Computed values

| formula | space group | theory | heat of formation [eV per atom] |
|---|---|---|---|
| PmRh6BBi | F-43m | r2SCAN | -0.41 |